Calculated properties

r2SCAN, with a core hole run on potassium metasilicate (space group C2/m), element: O finished: site-averaged oxygen 1s XPS binding energy calculated with a core hole = 528.84 eV, range of O 1s core-level binding energies across sites = 1.56 eV